DFT results

[GLLB-SC] BaTiO3 (space group Amm2), +1.5% uniaxial strain along [100]: mean electron effective mass = 1.03 electron masses [expt.: unstrained BaTiO3 (phase not stated): electron mass 10 m_e (smallest effective mass, slightly oxygen-deficient)]
[GLLB-SC] trigonal Cd₃Hg₃Be₅ZnS₁₂ (space group P31m), ε_biax = -3% in the (0001) plane: hole mass (harmonic mean over directions) = 0.512 m_e
[PBE] trigonal Li₂AuCl₃ (space group P3̄m1) (remark: doubtful: it includes the strain energy of another functional's geometry): formation energy = -1.13 eV per atom
[PBEsol] rhombohedral Sr₂NCl (space group R3̄m), ε_biax = -4.5% in the (0001) plane (remark: without LO-TO splitting): highest zone-center phonon frequency = 437 cm⁻¹